Computed values

Q: What does r2SCAN give for Pb7MgSe7S (Cm, #8)?
A: The average volume per atom is 28 Å³/atom.

Q: What does r²SCAN0 give for Au_V in VNbO5 (Pnma, #62) (1 in 4) (remark: doubtful: the moment doesn't fit the electron count, so bands are partly filled on this k-mesh)?
A: The calculated HOMO-LUMO gap is 0.000 eV, the net spin magnetic moment per cell is 1 μB and the maximum local spin moment is 0.639 μB.

Task: estimate the PBEsol result for neutral V_Cu in Al2CuTi (P1, #1) (36-atom cell, from the pure elements).
Answer: defect formation enthalpy ΔHf 1.3 eV

Task: estimate the r2SCAN result for Cd_In (next to 8 Ag and 4 In) in In3Ag5 (Cmmm, #65) (1 in 12).
Answer: density of electronic states g(E) within roughly 0.4 eV on either side of the Fermi level 0.290 states/eV per atom

Q: What does r2SCAN give for Ga_Al (site 4 of 4) in Al7Ni4Pt3 (P4/mmm, #123) (3.57% Ga)?
A: The density of electronic states g(E) within roughly 0.4 eV on either side of the Fermi level is 0.388 states/eV per atom.

Task: estimate the PBEsol result for RuBaP (P4/nmm, #129).
Answer: average volume per atom 26 Å³/atom

Q: What does PBEsol give for neutral O_i in In2BaO4 (Fd-3m, #227) (28-atom cell, from the pure elements)?
A: The defect formation enthalpy ΔHf is 0.4 eV.

Q: What does PET-OMat-S (machine-learned potential) give for Pd2Y7S2 (Imm2, #44)?
A: The incompressibility is 59 GPa.